Computed values

Zn3F7 (space group I-4m2) | r2SCAN+rVV10 | density 4.18 g/cm³ | energy above competing phases 67 meV/atom | cohesive energy 3.42 eV/atom | states at Fermi level 0.28 per eV per atom
ordered Ga0.75Al0.25Sb (space group I-42m) | r2SCAN+rVV10 with independent particles and HSE06's gap | electronic permittivity by independent particles 12.53 | spread of the onset of absorption between polarisations 0.01 eV | absorption coefficient at 589 nm 7.40 per μm
BiAuO2 (space group P2_1/m), gap: HSE06, wavelength: 589, thickness: 500 | r2SCAN with independent particles and HSE06's gap, at 589 nm | refractive index at 589 nm 2.78 | birefringence at 589 nm 0.352
SrPdS2 (space group P4/mbm) | r²SCAN | calculated least direct gap 1.58 eV
Sr2Mg7As6 (space group R-3) | r²SCAN | volume 24 Å³/atom
KCaBe4As4 (space group Cmmm) | r²SCAN | density 3.80 g/cm³ | energy above competing phases 55 meV/atom | cohesive energy 3.50 eV/atom | states at Fermi level 0.18 per eV per atom
KAsP2S6 (space group P2_1) | r2SCAN+rVV10 | hydrostatic piezoelectric coefficient 11.8 pC/N | least principal strain coefficient in a field along the polar axis -6.5 pC/N | largest piezoelectric shear coefficient 33.0 pC/N | largest coupling of a shear thickness vibration 2.9 %
W4ReP4 (space group I4/m) | PET-OMAD, quasi-harmonic to first order (on a structure that the potential relaxed and DFT didn't) | mean linear thermal expansion at 300 K by a learned potential 6.9 10⁻⁶/K | mean linear thermal expansion from 300 to 1000 K by a learned potential 7.5 10⁻⁶/K | mean Grüneisen parameter at 300 K by a learned potential 1.75 | thermal expansion along a at 300 K by a learned potential 8.0 10⁻⁶/K | thermal expansion along b at 300 K by a learned potential 8.0 10⁻⁶/K | thermal expansion along c at 300 K by a learned potential 4.8 10⁻⁶/K
CsCl-type PdIn | isotropic Eliashberg theory in PBEsol | superconducting temperature by isotropic Eliashberg theory 0.8 K [experiment: superconducting temperature 0.7 K (B2)]
Cs3NaO (space group P6_3/mmc) | r²SCAN | electronic permittivity by r2SCAN 8.92
Cu2ZrBr3Cl3 (space group R3) | r2SCAN+D4 | density 4.14 g/cm³ | energy above competing phases 49 meV/atom
NaBaAu2Sb2 (space group P-3m1) | r2SCAN+rVV10 | density 8.10 g/cm³ | cohesive energy 3.45 eV/atom | states at Fermi level 0.486 per eV per atom
NaPbBiF6 (space group P3) | r²SCAN | density 7.23 g/cm³ | energy above competing phases -1 meV/atom | cohesive energy 3.97 eV/atom
ordered Ba0.875Ca0.125TiO3 (space group R3m) | HSE | calculated band gap 3.8 eV
Na3AuO (space group Pm-3m) | r2SCAN+rVV10 | density 5.10 g/cm³ | energy above competing phases 52 meV/atom | cohesive energy 2.91 eV/atom
Lu2PS (space group I4_1/amd) | r²SCAN | volume 20 Å³/atom